## bare Ru(0001) versus amorphous Ta2O5 with 4.7 OH per nm², initial uptake of bis(ethylcyclopentadienyl)ruthenium after the inhibitor 3-hexyne (100 Pa; a full layer wherever it stays), precursor at 10 Pa
transition-state theory on r2SCAN+rVV10 (no better than guessing on published processes) results
remark: this method missed its lab check on sticking probabilities; first steps on ideal surfaces, not a film's selectivity; one patch of a glass that a learned potential made; the limits are for a further step that takes 1 s or no time; the slab has a lower form; this approach missed its lab check on selectivity; uptake on Ru(0001) is rough
lower bound on log10(r_uptake on Ru(0001) / r_uptake on Ta2O5) at 150 °C: -16.7
upper limit of the log10 uptake-rate ratio Ru(0001)/Ta2O5 at 150 °C: -6.4